Computed values

| compound | functional | remark | step-foot adsorption energy, E$_{ads}$ = E(slab+atom) − E(slab) − E(atom) [eV] |
|---|---|---|---|
| isolated Ru adatom at the A-type step (square microfacet) of Pd(111) | r2SCAN+rVV10 | this method missed its lab check on metal adatoms; the adatom is metastable, as it's lower once it enters or rearranges the surface; the slab's magnetism may be an artefact | -5.322 |
| a single Pt adatom at a close-packed step of V(110) | RPBE | the same calculation in r2SCAN+rVV10 missed its lab check on metal adatoms; the program warned about an electronic state | -6.639 |
| isolated Bi adatom at the A-type step (square microfacet) of Ru(0001) | r2SCAN+rVV10 | this method missed its lab check on metal adatoms; the slab's magnetism may be an artefact | -5.228 |
| isolated Al adatom at the A-type step (square microfacet) of Re(0001) | DFT (PBEsol) | the same calculation in r2SCAN+rVV10 missed its lab check on metal adatoms | -5.183 |
| isolated Rh adatom at the A-type step (square microfacet) of Os(0001) | DFT (PBEsol) | the same calculation in r2SCAN+rVV10 missed its lab check on metal adatoms | -7.359 |
| isolated Zr adatom at the A-type step (square microfacet) of Cu(111) | DFT (PBEsol) | the same calculation in r2SCAN+rVV10 missed its lab check on metal adatoms; the adatom is metastable, as it's lower once it enters or rearranges the surface | -6.076 |
| Pt adatom at a close-packed Ir(100) step | RPBE | the same calculation in r2SCAN+rVV10 missed its lab check on metal adatoms | -5.242 |
| isolated Mg adatom at the A-type step (square microfacet) of Pt(111) | RPBE | the same calculation in r2SCAN+rVV10 missed its lab check on metal adatoms | -3.445 |
| isolated Ta adatom at the A-type step (square microfacet) of Au(111) | r2SCAN+rVV10 | this method missed its lab check on metal adatoms; the adatom is metastable, as it's lower once it enters or rearranges the surface | -5.977 |
| isolated Sb adatom at the A-type step (square microfacet) of Hf(0001) | r2SCAN+rVV10 | not checked against measurements; the program warned about an electronic state; the slab's magnetism may be an artefact | -5.249 |
| isolated Zn adatom at the A-type step (square microfacet) of Al(111) | r2SCAN+rVV10 | this method missed its lab check on metal adatoms | -1.684 |
| isolated Mo adatom at the A-type step (square microfacet) of Zr(0001) | r2SCAN+rVV10 | this method missed its lab check on metal adatoms; the slab's magnetism may be an artefact | -5.149 |